Crystal & Symmetry & Theory & Remark & Compression modulus [GPa] \\
\hline
NbCu$_{2}$Zn$_{3}$ & P4/mmm & MACE-MPA-0 (machine-learned potential) & doubtful: it relaxed to a cell whose proportions differ from the given one's by over 8% & 133 \\
Ba2La4As3N2 & I4/mmm & PBEsol & - & 58 \\
NaAgGaBO$_{4}$ & I$\bar{4}$ & PBEsol & - & 127 \\
GdCuIn & P$\bar{6}$2m & PBEsol & - & 82 \\
Sr$_{3}$Ti$_{2}$O$_{6}$ & I4/mmm & SevenNet-0 (machine-learned potential) & - & 109 \\
Co$_{4}$NiPt$_{4}$Cu & Cm & EAM (force field) & - & 198 \\
InGaS$_{3}$ & Cc & PET-OMat-S+D3(BJ) (machine-learned potential) & - & 31 \\
GaSiGe$_{2}$C$_{3}$N & Pm & r²SCAN & - & 199 \\
Sr$_{2}$PdSn$_{3}$ & Fmmm & SevenNet-0 (machine-learned potential) & - & 40 \\
HfNi$_{5}$RuZn & Amm2 & r²SCAN & - & 200 \\
Y$_{4}$Ga$_{3}$Au & Cm & r²SCAN & - & 75 \\
Hf$_{4}$Pd$_{2}$Ag$_{3}$Au$_{3}$ & I4mm & MACE-MPA-0 (machine-learned potential) & - & 153 \\
BaSbAs & P3m1 & PBEsol & - & 43 \\
ordered Sn$_{0.5}$Si$_{0.25}$Ge$_{0.25}$N & Cm & PBEsol & - & 124 \\
Nb$_{4}$Fe$_{2}$NiPtSn$_{4}$ & I$\bar{4}$ & HSE06 & - & 175 \\
TiRh$_{2}$Sn & Immm & r²SCAN & - & 202 \\
trigonal K$_{2}$GeF$_{6}$ & - & PBEsol & - & 30 \\
WMn$_{2}$ & P6$_{3}$/mmc & PBEsol & - & 329 \\
La$_{3}$Ag$_{2}$Ga$_{4}$ & C2/m & PET-OMat-S (machine-learned potential) & - & 59 \\
Sr3GeN3 & R-3 & MACE-MPA-0 (machine-learned potential) & - & 59 \\
Ga$_{5}$Al$_{2}$N$_{7}$ & Imm2 & PBEsol & - & 192 \\
YRhCd4 & F-43m & PBEsol & - & 98 \\
Pd7BiTe2 & I4/mmm & PBEsol & - & 132 \\
ordered Zr$_{0.5}$Ti$_{1.5}$Ta$_{3}$Si$_{4}$ & P1 & MACE-MPA-0 (machine-learned potential) & - & 190 \\